Calculated properties

crystal  space group  system  theory  electron affinity [eV]
AgZn2GaS4  I-42m  (110) surface, ending in AgGaS2 over S, from the bulk band edges  HSE06 hybrid DFT  3.8
BaMoO3(SeO3)  P2_1/c, monoclinic  (010) surface, top layer half a plane of O, then O, Mo, half a plane of O and Se, from the bulk band edges  r2SCAN meta-GGA  4.8